DFT results

[r2SCAN] amorphous oxide with a metal composition of In:Ga:Zn = 4:1:1, O atom (neighbours Ga at 1.87 Å (which has 5 O), In at 2.08 Å (6 O), In at 2.14 Å (5 O); 2.56 Å from the defect) at an O vacancy (charge 0; the missing O was bonded to 3 In and 1 Zn; nearest metals In at 1.7 Å, In at 2.1 Å, Zn at 2.3 Å, In at 2.4 Å and Zn at 3.3 Å) (remark: such values missed their lab check; a learned potential made the glass; it may ionize in a larger cell): ¹⁷O NMR quadrupolar coupling parameter C_Q = 4.74 MHz, quadrupole asymmetry parameter η = 0.77